Calculated properties

| compound | space group | functional | reflectance (450 nm) [%] | reflectance (550 nm) [%] | reflectance (633 nm) [%] | reflectance (650 nm) [%] |
|---|---|---|---|---|---|---|
| Y6Al2CO | Fm-3m, No. 225 | DFT (r2SCAN) | 56 | 51 | 55 | 54 |
| Rh2Pt | Pnma, No. 62 | DFT (r2SCAN) | 77 | 81 | 82 | 82 |